First-principles data

amorphous InGaZnO4 (cooled at 3 K/ps), In atom (neighbours O at 2.19, 2.20, 2.20, 2.29 and 2.63 Å; H at 1.76 Å; nearest metal Zn at 3.03 Å; 1.76 Å from the defect) at an O vacancy holding two H (charge 0; as two H on metals; the missing O was bonded to 2 In and 2 Zn; nearest metals In at 2.0 Å, Zn at 2.0 Å, Zn at 2.2 Å, In at 2.7 Å and Ga at 3.3 Å) / r2SCAN ΔSCF (remark: not checked against measurements; a learned potential made the glass) / In 3d BE shift vs. mean In BE of the defect-free film: 0.48 eV
solid Cr(C13H14)(CO)3 (C13H14 has SMILES C=CCC1=C(C)Cc2ccccc21), molecular crystal, space group P21/c, 4 formula units per primitive cell / r2SCAN+rVV10//rev-vdW-DF2 (remark: the same calculation in rev-vdW-DF2 missed its lab check on differences between like compounds) / electronic sublimation energy (no vibrational corrections): 136.1 kJ mol⁻¹ / ΔH_subl at 298 K (est., static energy less 2RT): 131.1 kJ mol⁻¹
HfZrO4 (space group Cmmm), interstitial Au / HSE06 hybrid DFT / r_min(Au–O), charge state q = +5: 1.96 Å / r_min(Au–O), charge state q = +3: 1.96 Å / r_min(Au–O), charge state q = +1: 2.00 Å / r_min(Au–O), charge state q = -1: 2.34 Å
conversion of S(O)₂(OH)(OOH) and SiH₂(OH)(AsH₂) to H₂SO₄ and SiH₂(OH)(OAsH₂) in an aqueous medium, undissociated molecules at 1 mol/L in pure water, no explicit solvent / r2SCAN-D4/SMD//B3LYP-D4 (remark: checked against only a few measurements) / ΔG of reaction (25 °C): -389.5 kJ mol⁻¹